Calculated properties

Crystal  Theory  Remark  Thermochemical threshold energy at 0 K [eV]
gas-phase ion-pair dissociation e⁻ + AlH(NCO) → Al(NCO)⁺ + H⁻ + e⁻  r2SCAN-D4//ωB97X-D3(BJ)  not checked against measurements  9.98
the gas-phase dissociative electron attachment e⁻ + AlMe2Br → AlMe2⁻ + Br  CCSD(T)//ωB97X-D3(BJ)  not checked against measurements  3.58